{"formula": "TiAgAl2", "sg": "I-4m2", "xc": "MACE-MPA-0 (machine-learned potential)", "elastic stiffness coefficient c44 [GPa]": 51.78, "isotropic Poisson ratio (VRH)": 0.309, "longitudinal sound velocity v_l (polycrystalline) [km s⁻¹]": 5.672, "shear sound speed (polycrystalline) [km s⁻¹]": 2.983, "Θ_D (elastic) [K]": 392.3}
{"formula": "Hf₅NbRu₄", "sg": "#123", "xc": "PET-OMAD-S (machine-learned potential)", "elastic stiffness coefficient c44 [GPa]": 72.43, "isotropic Poisson ratio (VRH)": 0.295, "longitudinal sound velocity v_l (polycrystalline) [km s⁻¹]": 4.548, "shear sound speed (polycrystalline) [km s⁻¹]": 2.451, "Θ_D (elastic) [K]": 316.4}
{"formula": "Sc₅MnCu₄", "sg": "#123", "xc": "r2SCAN meta-GGA", "remark": "doubtful", "elastic stiffness coefficient c44 [GPa]": 49.72, "isotropic Poisson ratio (VRH)": 0.295, "longitudinal sound velocity v_l (polycrystalline) [km s⁻¹]": 5.204, "shear sound speed (polycrystalline) [km s⁻¹]": 2.804, "Θ_D (elastic) [K]": 359.8}
{"formula": "Pt₃Ni₂Au", "sg": "#123", "xc": "MACE-MPA-0 (machine-learned potential)", "elastic stiffness coefficient c44 [GPa]": 66.93, "isotropic Poisson ratio (VRH)": 0.368, "longitudinal sound velocity v_l (polycrystalline) [km s⁻¹]": 4.099, "shear sound speed (polycrystalline) [km s⁻¹]": 1.875, "Θ_D (elastic) [K]": 257.6}
{"formula": "V4Pt", "sg": "R-3m", "xc": "PET-MAD-S 1.6 (machine-learned potential)", "elastic stiffness coefficient c44 [GPa]": 75.46, "isotropic Poisson ratio (VRH)": 0.344, "longitudinal sound velocity v_l (polycrystalline) [km s⁻¹]": 5.338, "shear sound speed (polycrystalline) [km s⁻¹]": 2.605, "Θ_D (elastic) [K]": 365.9}
{"formula": "Ga8Te3Se5", "sg": "P3m1", "xc": "MACE-MPA-0+D3(BJ) (machine-learned potential)", "elastic stiffness coefficient c44 [GPa]": 13.49, "isotropic Poisson ratio (VRH)": 0.257}
{"formula": "FeCoGaSi", "sg": "F-43m", "xc": "r2SCAN meta-GGA", "elastic stiffness coefficient c44 [GPa]": 117.2, "isotropic Poisson ratio (VRH)": 0.304, "longitudinal sound velocity v_l (polycrystalline) [km s⁻¹]": 6.812, "shear sound speed (polycrystalline) [km s⁻¹]": 3.613, "Θ_D (elastic) [K]": 543.4}
{"formula": "SrCa2In4O9", "sg": "R32", "xc": "SevenNet-0+D3(BJ) (machine-learned potential)", "elastic stiffness coefficient c44 [GPa]": 20.29, "highest phonon frequency at q = 0 for the cell used in the calculation [1/cm]": 642.6, "isotropic Poisson ratio (VRH)": 0.364, "longitudinal sound velocity v_l (polycrystalline) [km s⁻¹]": 5.618, "shear sound speed (polycrystalline) [km s⁻¹]": 2.595, "Θ_D (elastic) [K]": 358.9}
{"formula": "Ba₄Sr₃CaTe₈", "sg": "#166", "xc": "PET-MAD-S 1.6 (machine-learned potential)", "elastic stiffness coefficient c44 [GPa]": 26.38, "highest phonon frequency at q = 0 for the cell used in the calculation [1/cm]": 153.2, "enthalpy of mixing ΔH_mix from the R3̄m end members BaSrTe₂ and BaCaTe₂ [meV atom⁻¹]": 3.249, "isotropic Poisson ratio (VRH)": 0.256, "longitudinal sound velocity v_l (polycrystalline) [km s⁻¹]": 3.497, "shear sound speed (polycrystalline) [km s⁻¹]": 2.002}
{"formula": "K₃AgF₄", "sg": "#194", "xc": "PET-MAD-S 1.6 (machine-learned potential)", "elastic stiffness coefficient c44 [GPa]": 20.69, "highest phonon frequency at q = 0 for the cell used in the calculation [1/cm]": 298.2, "isotropic Poisson ratio (VRH)": 0.311, "longitudinal sound velocity v_l (polycrystalline) [km s⁻¹]": 4.249, "shear sound speed (polycrystalline) [km s⁻¹]": 2.225, "Θ_D (elastic) [K]": 285.0}
{"formula": "PtPd₃Te₈", "sg": "#164", "xc": "PET-OMat-S (machine-learned potential)", "elastic stiffness coefficient c44 [GPa]": 24.51, "isotropic Poisson ratio (VRH)": 0.292, "longitudinal sound velocity v_l (polycrystalline) [km s⁻¹]": 3.272, "shear sound speed (polycrystalline) [km s⁻¹]": 1.773, "Θ_D (elastic) [K]": 200.0}
{"formula": "Cr2CoB2", "sg": "P4/mbm", "xc": "SevenNet-l3i5 (machine-learned potential)", "elastic stiffness coefficient c44 [GPa]": 196.5, "isotropic Poisson ratio (VRH)": 0.310, "longitudinal sound velocity v_l (polycrystalline) [km s⁻¹]": 8.193, "shear sound speed (polycrystalline) [km s⁻¹]": 4.302, "Θ_D (elastic) [K]": 690.3}
{"formula": "Nb₃Ti₅C₈", "sg": "#160", "xc": "MACE-MPA-0 (machine-learned potential)", "elastic stiffness coefficient c44 [GPa]": 217.9, "isotropic Poisson ratio (VRH)": 0.225}
{"formula": "Ta5Ru7", "sg": "P-3m1", "xc": "PET-OMat-S (machine-learned potential)", "elastic stiffness coefficient c44 [GPa]": 39.68, "highest phonon frequency at q = 0 for the cell used in the calculation [1/cm]": 312.0, "isotropic Poisson ratio (VRH)": 0.382, "longitudinal sound velocity v_l (polycrystalline) [km s⁻¹]": 4.862, "shear sound speed (polycrystalline) [km s⁻¹]": 2.125, "Θ_D (elastic) [K]": 283.8}
{"formula": "PbBrI", "sg": "#189", "xc": "PET-OMat-S+D3(BJ) (machine-learned potential)", "elastic stiffness coefficient c44 [GPa]": 20.80, "isotropic Poisson ratio (VRH)": 0.385}
{"formula": "Ti4SiBi2", "sg": "I4/mcm", "xc": "MACE-MPA-0 (machine-learned potential)", "elastic stiffness coefficient c44 [GPa]": 52.21, "isotropic Poisson ratio (VRH)": 0.263, "longitudinal sound velocity v_l (polycrystalline) [km s⁻¹]": 4.662, "shear sound speed (polycrystalline) [km s⁻¹]": 2.644, "Θ_D (elastic) [K]": 325.2}